Calculated properties

Within r2SCAN+SOC, tetragonal ScZr<sub>3</sub>Sn<sub>2</sub> (space group P-4m2) is found to have a density of states within about 0.4 eV of the Fermi level of 0.806 states/eV per atom.
Si substituting for Ge in Zr5Ge3 (space group P63/mcm) (1 in 12) was studied in r2SCAN, where its density of states within about 0.4 eV of the Fermi level equals 0.494 states/eV per atom.